DFT results

Measurements on VO (Fm-3m) find a density of 5.758 g/cm³. PBE+U predicts that vanadium monoxide in P6₃/mmc has a theoretical density of 5.36 g/cm³. r2SCAN+rVV10 gives Ruddlesden–Popper Cl₂Cs₂I₂Pb a theoretical density of 4.42 g/cm³, an E_compound − E_competing phases of -7 meV per atom and a cohesive energy (E_coh) of 3.14 eV/atom. DFT (r2SCAN) predicts that AuCu₃F₁₂K₃ in C2/c has a theoretical density of 4.34 g/cm³ and a cohesive energy (E_coh) of 3.58 eV/atom. DFT (r2SCAN) predicts that C₂Re₃Th in P6/mmm has a theoretical density of 16.65 g/cm³, an E_compound − E_competing phases of 423 meV per atom, a cohesive energy (E_coh) of 7.13 eV/atom and a D(E_F) of 0.68 per eV per atom.